Computed values

formula	space group	system	functional	remark	⁹¹Zr dipolar hyperfine term T (A∥ = a_iso + 2T) [MHz]
monoclinic ZrO2	P21/c	zirconium-site silicon adjacent to zirconium-site silicon (SiZr–SiZr), charge -1, spin 1/2, about C1 symmetry, nucleus: Zr with 7 O at 2.02 to 2.29 Å, 3.26 Å from the atom with the most spin	r²SCAN on HSE06 geometries	hardly checked against measurements for such a metal; this charge is never the stable one; the orbital term is left out, and may be large; the isotropic part lacks core polarization; in a test radical the isotropic part was over 25% off the all-electron value	-3.09
HfZrO4	Pc	F on O's site next to Ti on Hf's site, polar orthorhombic phase, Hf and Zr in alternate (001) planes, charge -1, spin 1, on the O site with 2 Hf and 1 Zr at a mean 2.11 Å, about C1 symmetry, nucleus: Zr with 7 O at 2.05 to 2.26 Å, 3.89 Å from the atom with the most spin	HSE	hardly checked against measurements for such a metal; the isotropic part lacks core polarization	-0.24